Computed values

CaSnTeO6 (space group Pna21) was studied in DFT-HSE06, where its computed lowest direct bandgap equals 3.89 eV.
Ba5Ti3O10(O2) (space group P4/nmm) was studied in r2SCAN+rVV10, where its bulk modulus B equals 110 GPa.
Within DFT-r2SCAN, Tl2PuO4 (space group Pbam) is found to have a bulk modulus B of 39 GPa.
Within DFT-r2SCAN, Sr4InO5 (space group I4) is found to have an elastic shear modulus of 46 GPa and an E of 118 GPa.